Simulation summary

SnAg₃Mg₄(112̄0) [R3̄m], 9.5 Å film | HSEsol | theoretical energy band gap 0.00 eV
AlPtLu(001) [Pnma], 11.5 Å film | r²SCAN | average nearest-neighbour interatomic distance 2.618 angstrom | slab thickness d between the centres of the outermost atoms 10.24 angstrom | shortest interatomic distance 2.529 angstrom
Ru₅Nb₂Ta [Pbam] | r²SCAN | average volume per atom 15.2 A^3/atom
AlGaMn [P4₂/mmc], neutral Ga vacancy defect, 24-atom cell, from the pure elements | PBEsol | E_form 3.17 eV
ZnCuAs(112̄0) [P6₃mc], 4.1 Å film | PBEsol | electron affinity 5.62 eV
HPN2 [P212121], (100) surface, 7.0 Å film | HISS | IP 6.84 eV
D019 WIr3 [P63/mmc], Mn substituting for W, 25% Mn | PBEsol+SOC | D(E) averaged from about 0.4 eV below to about 0.4 eV above EF 0.652 states/eV per atom | cell spin magnetic moment 3.11 μ_B | largest atomic spin magnetic moment 3.050 μ_B | max. abs. orbital moment on a single atom 0.165 μ_B
Rb2AgBiCl6 [I4/m], (100) surface, 7.3 Å film | HSE06 | theoretical Eg^dir 4.064 eV
VCa₅O₆ [C2/m], S replacing O (site 1 of 2), 1 in 24 | BEEF-vdW (remark: not the ground state; doubtful: it includes the strain energy of another functional's geometry) | substitutional energy 3.11 eV
L12 PdCu3 [Pm-3m], V substituting for Pd, 1 in 8 | AM05 | D(E) averaged from about 0.4 eV below to about 0.4 eV above EF 0.469 states/eV per atom | electron spin polarization in an energy window around EF 15.05 % | cell spin magnetic moment 2.699 μ_B | largest atomic spin magnetic moment 1.815 μ_B
TlLa₅Se₃S [Cm] | BLYP | theoretical energy band gap 0.00 eV
Sn₃Y₆N₂ [I4/mmm] | HSE06 | D(E) averaged from about 0.4 eV below to about 0.4 eV above EF 0.085 states/eV per atom
Zn₂Tl₁₂Ba₇S₁₄ [P1], middle pair | PET-OMat-S (machine-learned potential) (remark: doubtful: it includes the strain energy of another functional's geometry) | pair association energy (negative favors association) -0.344 eV
CuPt(110) [Pmc2₁], 4.5 Å film | HSE06 (remark: doubtful: it includes the strain energy of another functional's geometry) | surface energy γ 1.57 J/m^2
Fe₃Mn₃Ge₂ [P6̄m2], As replacing Ge (site 1 of 2), 1 in 6 | r²SCAN | D(E) averaged from about 0.4 eV below to about 0.4 eV above EF 0.711 states/eV per atom | electron spin polarization in an energy window around EF -35.41 % | largest atomic spin magnetic moment 3.531 μ_B
AlB2 [P6/mmm], Co substituting for Al, 1 in 18 | r²SCAN | electron spin polarization in an energy window around EF -13.12 % | largest atomic spin magnetic moment 1.770 μ_B
Al₅Rh₆Mn(010) [Cmmm], 18.9 Å film | LDA | D(E) averaged from about 0.2 eV below to about 0.2 eV above EF 0.346 states/eV per atom | electron spin polarization in an energy window around EF 17.36 % | largest atomic spin magnetic moment 3.686 μ_B
Sc₂AsSb [P4/mmm] | HSE12s | D(E) averaged from about 0.4 eV below to about 0.4 eV above EF 0.094 states/eV per atom
Co₄MoNb [P6̄m2], Ir replacing Co (site 2 of 3), 1 in 24 | BEEF-vdW (remark: doubtful: the cells may be in different spin or electronic states, so their differences needn't come from the stated change) | D(E) averaged from about 0.4 eV below to about 0.4 eV above EF 1.482 states/eV per atom
SnLaO, (100) film, about 10 Å thick (on the ordered crystal's own axes), with Gd for the outermost La | HSE06 (remark: doubtful) | work function φ 3.15 eV
Pd₃RhCa₂Ge₄ [P4̄m2] | PET-OMat-S (machine-learned potential) | formation energy from the elements -0.69 eV/atom
Li₈N₂Te [I4₁md], Br replacing Te, 1 in 4 | HSE06 (remark: doubtful: a hybrid seldom loses a moment, so this one has probably kept a false state from its start) | theoretical largest gap near EF 2.388 eV | theoretical occupied-unoccupied gap 0.000 eV | cell spin magnetic moment 0.000 μ_B | largest atomic spin magnetic moment 0.000 μ_B
Ru₃Sc₃BP₂(101̄0) [P6̄2m], 5.6 Å film | PBEsol | D(E) averaged from about 0.2 eV below to about 0.2 eV above EF 0.644 states/eV per atom
γ′-Co₃Ta | PBEsol+DMFT | highest long-lived on-site d-electron moment in the paramagnetic (PM) phase 0.205 μ_B | instantaneous d-shell moment (maximum over sites) 1.436 μ_B | ratio of the quasiparticle effective mass to the band mass 1.477
In₄PAsSb₂ [I4̄2m], Mg replacing In, 1 in 16 | r²SCAN (remark: doubtful) | substitutional energy -0.10 eV
SrO [P42/mnm] | HSE06 (remark: doubtful: two programs disagree under PBEsol) | formation energy from the elements -2.65 eV/atom; vs lab value: SrO (Fm-3m): formation enthalpy = -592 kJ/mol (298 K)
silicon carbide [Cm], P replacing Si (site 7 of 7), 7.14% P | HSE06 | D(E) averaged from about 0.4 eV below to about 0.4 eV above EF 0.089 states/eV per atom
Ge [P43212], W substituting for Ge (site 1 of 2), 1 in 48 | WC (remark: doubtful: the moment doesn't fit the electron count, so bands are partly filled on this k-mesh) | cell spin magnetic moment 1.745 μ_B | largest atomic spin magnetic moment 1.248 μ_B
InCo₂Nb₂ [P4/mbm] | r²SCAN | formation energy from the elements -0.07 eV/atom
rock-salt potassium bromide(001), 19.7 Å film | r²SCAN | IP 6.27 eV; vs lab value: KBr (Fm-3m): ionisation energy = 8.37 eV (photoelectric threshold)
RuCs₄O₄ [I4/m] | r²SCAN (remark: not the ground state) | largest atomic spin magnetic moment 1.154 μ_B
Ga₇InTe₃Se₅ [P3m1], Al replacing Ga (site 3 of 7), 1 in 21 | rVV10 | substitutional energy -0.14 eV